Computed values

formula & system & functional & remark & surface-normal component of the infrared intensity per cell [km/mol] \\
\hline
(2×1) phase of H-covered Si(001) & band of the bend of H bonded to Ge and Si (mixed with the bend of GeH bonded to two Si; the lower in wavenumber of 2 such; one mode per cell) at the reacting site after the step H* + H* → H2(g) (with both atoms from the first of two neighbouring top atoms that aren't dimerised (SiH-H and GeH-H); each site atom also has an outer H), A_cell = 2.4 nm² & r²SCAN+rVV10 & not checked against measurements; this method's intensities are noisy on Si and Ge, and weak ones by twofold or more; the product may have lower forms & 0.3 \\